Simulation summary

## TaTiC2 in P4/mmm, at 5 GPa
PBEsol results
lattice constant a: 3.085 Å
cell parameter along the c axis: 4.338 Å
D<sub>calc</sub>: 10.17 g cm⁻³
mean distance to the closest neighbouring atom: 2.169 Å
distance from titanium to the closest atom in its first coordination shell: 2.169 Å
maximum first-shell bond length around titanium: 2.181 Å

## LiBaGaP<sub>2</sub> in #119
PET-OMat-S (machine-learned potential) results
mean atomic volume: 21.6 A^3/atom

## NbMo<sub>3</sub> in #166
r2SCAN results
calculated band gap E<sub>g</sub>: 0.00 eV

## Ge<sub>2</sub>V<sub>2</sub>O<sub>5</sub> in #164
LDA (VWN) results
magnetic moment per atom: 0.26 μ_B/atom